| formula | symmetry | system | theory | remark | substitution energy [eV] |
|---|---|---|---|---|---|
| orthorhombic silicon diselenide | - | rhenium dopant on a silicon site (Re_Si), 1 out of 16 | r2SCAN | doubtful: it includes the strain energy of another functional's geometry | 2.84 |
| Rh₂ZnGe | P4/mmm | cobalt dopant on a rhodium site (Co_Rh), 1 out of 16 | PET-OMat-S (machine-learned potential) | - | 0.85 |